First-principles data

Formula, System, Functional, Remark, Result
gas-phase reaction Fe(dmap)3 → Fe(dmap)2 + dmap, dmap: 1-dimethylamino-2-propoxo, ωB97M-V//PBE0-D3(BJ), not checked against measurements; a ground state's spin is unsure, bond dissociation enthalpy at 298 K 256.4 kJ/mol; Gibbs energy of reaction at 298 K and 1 bar 190 kJ/mol; Gibbs energy of reaction at 500 K and 1 bar 144 kJ/mol; Gibbs energy of reaction at 700 K and 1 bar 97 kJ/mol
gas-phase reaction In(iBu)Cl2 → InCl2 + iBu, -, ωB97M(2)//PBE0-D3(BJ), not checked against measurements, bond dissociation enthalpy at 298 K 262.9 kJ/mol
the gas-phase reaction HfCl4(PMe3) → HfCl4 + PMe3, -, r²SCAN-D4//PBE0-D3(BJ), not checked against measurements, bond dissociation enthalpy at 298 K 97.4 kJ/mol
the gas-phase reaction La(OH)3 → La(OH)2 + OH, -, ωB97M-V//PBE0-D3(BJ), not checked against measurements, bond dissociation enthalpy at 298 K 513.5 kJ/mol; Gibbs energy of reaction at 298 K and 1 bar 472 kJ/mol; Gibbs energy of reaction at 500 K and 1 bar 442 kJ/mol; Gibbs energy of reaction at 700 K and 1 bar 414 kJ/mol
the gas-phase reaction PtI2 → PtI + I, -, ωB97M(2)//PBE0-D3(BJ), not checked against measurements; spin-orbit coupling is treated only roughly; the program warned about an electronic state, bond dissociation enthalpy at 298 K 237.0 kJ/mol
gas-phase reaction GaMe2Cl → GaMeCl + Me, -, ωB97M-V//PBE0-D3(BJ), not checked against measurements, bond dissociation enthalpy at 298 K 313.7 kJ/mol; Gibbs energy of reaction at 298 K and 1 bar 267 kJ/mol; Gibbs energy of reaction at 500 K and 1 bar 234 kJ/mol; Gibbs energy of reaction at 700 K and 1 bar 201 kJ/mol
gas-phase reaction Zr(NMe2)3(iPr-amd) → Zr(NMe2)3 + iPr-amd, "iPr-amd: N,N'-diisopropylacetamidinato", PBE0-D3(BJ), not checked against measurements, bond dissociation enthalpy at 298 K 438.0 kJ/mol; reaction entropy at 298 K and 1 bar 220 J/(mol K)
gas-phase reaction BCl2(NEt2) → BCl(NEt2) + Cl, -, ωB97M-V//PBE0-D3(BJ), not checked against measurements, bond dissociation enthalpy at 298 K 514.0 kJ/mol; Gibbs energy of reaction at 298 K and 1 bar 469 kJ/mol; Gibbs energy of reaction at 500 K and 1 bar 438 kJ/mol; Gibbs energy of reaction at 700 K and 1 bar 406 kJ/mol
gas-phase reaction SnEtCl3 → SnCl3 + Et, -, ωB97M(2)//PBE0-D3(BJ), -, bond dissociation enthalpy at 298 K 280.7 kJ/mol
gas-phase reaction AlBr2 → AlBr + Br, -, CCSD(T)//PBE0-D3(BJ), not checked against measurements, bond dissociation enthalpy at 298 K 224.7 kJ/mol
gas-phase reaction InMe3(NH3) → InMe3 + NH3, -, r²SCAN-D4//PBE0-D3(BJ), this method missed its lab check, bond dissociation enthalpy at 298 K 62.7 kJ/mol
gas-phase reaction BeEt2 → BeEt + Et, -, ωB97M(2)//PBE0-D3(BJ), not checked against measurements, bond dissociation enthalpy at 298 K 360.0 kJ/mol
gas-phase reaction ZnMe2(NMe3) → ZnMe2 + NMe3, -, PBE0-D3(BJ), not checked against measurements, bond dissociation enthalpy at 298 K 36.1 kJ/mol; reaction entropy at 298 K and 1 bar 140 J/(mol K)
gas-phase reaction Si(CF3)(NMe2)3 → Si(CF3)(NMe2)2 + NMe2, -, CCSD(T)//PBE0-D3(BJ), not checked against measurements, bond dissociation enthalpy at 298 K 416.7 kJ/mol
the gas-phase reaction VO(NEtMe)3 → VO(NEtMe)2 + NEtMe, -, r²SCAN-D4//PBE0-D3(BJ), not checked against measurements, bond dissociation enthalpy at 298 K 285.0 kJ/mol
the gas-phase reaction As(SiH3)3 → As(SiH3)2 + SiH3, -, PBE0-D3(BJ), -, bond dissociation enthalpy at 298 K 279.0 kJ/mol; reaction entropy at 298 K and 1 bar 170 J/(mol K)
gas-phase reaction V(iPr)Cl3 → VCl3 + iPr, -, ωB97M-V//PBE0-D3(BJ), "unsure, as CCSD(T) disagrees", bond dissociation enthalpy at 298 K 150.4 kJ/mol; Gibbs energy of reaction at 298 K and 1 bar 95 kJ/mol; Gibbs energy of reaction at 500 K and 1 bar 57 kJ/mol; Gibbs energy of reaction at 700 K and 1 bar 20 kJ/mol
gas-phase reaction SnMe3(OH) → SnMe3 + OH, -, ωB97M-V//PBE0-D3(BJ), not checked against measurements, bond dissociation enthalpy at 298 K 398.6 kJ/mol; Gibbs energy of reaction at 298 K and 1 bar 357 kJ/mol; Gibbs energy of reaction at 500 K and 1 bar 328 kJ/mol; Gibbs energy of reaction at 700 K and 1 bar 300 kJ/mol
gas-phase reaction MoO2Cl2(NH3) → MoO2Cl2 + NH3, -, ωB97M(2)//PBE0-D3(BJ), this method missed its lab check, bond dissociation enthalpy at 298 K 67.1 kJ/mol
gas-phase reaction PtI3 → PtI2 + I, -, PBE0-D3(BJ), not checked against measurements; spin-orbit coupling is treated only roughly, bond dissociation enthalpy at 298 K 134.3 kJ/mol; reaction entropy at 298 K and 1 bar 96 J/(mol K)
gas-phase reaction BCl2(NMe2) → BCl(NMe2) + Cl, -, PBE0-D3(BJ), not checked against measurements, bond dissociation enthalpy at 298 K 493.4 kJ/mol; reaction entropy at 298 K and 1 bar 145 J/(mol K)
gas-phase reaction NBr3 → NBr2 + Br, -, r²SCAN-D4//PBE0-D3(BJ), not checked against measurements, bond dissociation enthalpy at 298 K 101.4 kJ/mol
gas-phase reaction VI2 → VI + I, -, r²SCAN-D4//PBE0-D3(BJ), -, bond dissociation enthalpy at 298 K 316.7 kJ/mol
gas-phase reaction Ir(triaz)3 → Ir(triaz)2 + triaz, "triaz: 1,3-diisopropyltriazenido", ωB97M(2)//PBE0-D3(BJ), not checked against measurements, bond dissociation enthalpy at 298 K 318.9 kJ/mol